Computed values

| crystal | space group | system | functional | remark | result |
|---|---|---|---|---|---|
| ScPtGa | Pnma | (010) surface, 4.3 Å film | GGA-PBEsol | - | electron work function 4.3 eV |
| In4Al4P3As5 | Cm | neutral In-on-Al antisite (next to 4 As), 32-atom cell, from the pure elements | vdW-DF2 | doubtful: it includes the strain energy of another functional's geometry | E_f 1.7 eV |
| (010)-oriented Si4C3Ge surface | No. 31 | 11.5 Å thick | v2-sregTM | - | electron work function 4.5 eV |
| AlLa3BeS7 | No. 173 | Sn atom occupying an Al lattice site (SnAl), 1/4 substitution | HSE | - | cell length a 10.17 Å; unit cell dimension c 6.077 Å; avg. dopant–NN distance (6 neighbors) 2.628 Å; relative variation of the volume per atom 1.466 % |
| Fe4VTi3 | No. 123 | Mn atom occupying a Fe lattice site (Mn_Fe) (8-fold site), 1/16 substitution | GGA-PBEsol | - | ΔE_sub 0.0 eV |
| ε-Al8Fe5 | - | Pd atom occupying an Al lattice site (PdAl) (12-fold site), 1/16 substitution | GGA-PBEsol | - | ΔE_sub -0.3 eV |
| (100)-oriented Zn2Cd3S5 surface | No. 44 | 7.9 Å thick | HSE | - | EA 3.7 eV |
| MgCdS2 | Pna21 | (100) surface, 10.6 Å film | MS-PBEl | - | EA 3.4 eV |
| GeSi5 | No. 146 | neutral Si antisite on the Ge site (SiGe) (site 1 of 2), periodic cell with 48 atoms | HSE | - | computed largest gap near EF 0.937 eV; computed HOMO-LUMO gap 0.937 eV |
| (11-20)-oriented AlGa4PSb4 surface | No. 160 | 4.2 Å thick | r²SCAN | - | ionization potential 5.2 eV |
| Al2Pd | No. 225 | Pt atom occupying a Pd lattice site (PtPd), x_Pt = 25% | LDA+SOC | doubtful | density of states within about 0.4 eV of the Fermi energy 0.327 states/eV per atom |
| (001)-oriented Ga2Ti3N surface | No. 213 | 5.1 Å thick | GGA-PBEsol | - | density of states within about 0.2 eV of the Fermi energy 0.895 states/eV per atom |